compound & symmetry & theory & lowest zone-centre optic mode frequency (negative when imaginary) [cm⁻¹] \\
\hline
In$_3$PAsSb & Cm & SevenNet-0 (machine-learned potential) & 33.47 \\
Mg$_2$Sc$_2$Cu & I4/mmm & HSE03 & 118.5 \\